First-principles data

Compound & Space group & Theory & Mean electron mass [electron masses] \\
\hline
gallium(III) sulfide (Ga₂S₃) & R3̄c & DFT-PBEsol & 0.08 \\